Computed values

| compound | system | method | largest F-Ti-H angle [degrees] |
|---|---|---|---|
| gaseous TiHF3⁻ | doublet, anion of: trifluorohydridotitanium | ωB97X-D3(BJ) | 113 |